Calculated properties

According to r2SCAN+rVV10, Al1 O5 W1 in P2_1/c (remark: the magnetic order is undecided) has a largest atomic moment of 0.52 μB, a magnetisation of 0.07 T, a size of the spin polarisation at Fermi level of 57 % and a lead of parallel spins over the best other order of 0.0 meV per magnetic atom.
According to r²SCAN, Ti6Sn2O in I4/mmm has a largest atomic moment of 0.50 μB, a magnetisation of 0.00 T, a size of the spin polarisation at Fermi level of 0.00 % and a lead of parallel spins over the best other order of -23 meV per magnetic atom.
At the r2SCAN+U level, Mg1 O4 Ti3 in R-3 shows a largest atomic moment of 0.80 μB, a magnetisation of 0.00 T and a lead of parallel spins over the best other order of -98 meV per magnetic atom.
At the r2SCAN+rVV10 level, Mo1 O5 Sb1 in P2_1/c (remark: the magnetic order is undecided) shows a largest atomic moment of 0.44 μB, a magnetisation of 0.13 T, a size of the spin polarisation at Fermi level of 76 % and a lead of parallel spins over the best other order of 0.0 meV per magnetic atom.
At the r2SCAN+U level, F8 Mn2 Na8 O3 Zn1 in P3m1 shows a largest atomic moment of 3.97 μB and a lead of parallel spins over the best other order of -163 meV per magnetic atom.
At the r2SCAN+rVV10 level, Cr2 Sn1 Te5 in P2_1/m (remark: the magnetic order is undecided) shows a largest atomic moment of 3.13 μB, a magnetisation of 0.00 T, a size of the spin polarisation at Fermi level of 0.00 % and a lead of parallel spins over the best other order of -3 meV per magnetic atom.
According to r2SCAN+rVV10, Mo1 Se6 V2 in Cmcm has a largest atomic moment of 1.01 μB, a magnetisation of 0.00 T, a size of the spin polarisation at Fermi level of 0.00 % and a lead of parallel spins over the best other order of -6 meV per magnetic atom.
At the r²SCAN level, MgTiNb2 in P21/m (remark: the magnetic order is undecided) shows a largest atomic moment of 0.83 μB, a magnetisation of 0.02 T, a size of the spin polarisation at Fermi level of 1 % and a lead of parallel spins over the best other order of 0.0 meV per magnetic atom.